Calculated properties

According to LAK on r2SCAN geometries, an O atom (neighbours Ga at 1.88 Å (which has 4 O), In at 2.07 Å (5 O), In at 2.12 Å (5 O); 2.76 Å from the defect) at an O vacancy holding one H (charge +1; as H on metal; the missing O was bonded to 2 Ga and 1 Zn; nearest metals Zn at 2.0 Å, Ga at 2.5 Å, Ga at 3.3 Å, In at 3.6 Å and In at 3.7 Å) in low-density amorphous structure of InGaZnO4 at 4.75 grams per cubic centimetre (remark: such values missed their lab check; a learned potential made the glass; includes a lasting rearrangement of the glass) has a NQCC C_Q for ¹⁷O of 4.98 MHz and an EFG asymmetry parameter η of 0.52.